formula & system & theory & remark & absolute IR intensity A per cell (E-field perpendicular to the surface) [km/mol] \\
\hline
α-cristobalite SiO2(101) with 4.9 single silanols per nm² & band of the Si-O stretch of OH bonded to Si (mixed with the bend of OH bonded to Si; motion of the slab's own bonds; 7 modes per cell) at the reacting site before the step O-SiMe3* + Al2Me6 → O-Al2Me5* + SiMe4 (earlier: SiMe3(NMe2) binds at O-H and loses NMe2 as HNMe2), 1.6 nm² cell & PBEsol & not checked against measurements & 440 \\